Simulation summary

formula; symmetry; method; total magnetic moment per atom [μB/atom]
cubic Mn2OsSi; F-43m; OFR2; 0.5
Ti4CoHg3; P4/mmm; r²SCAN; 0.7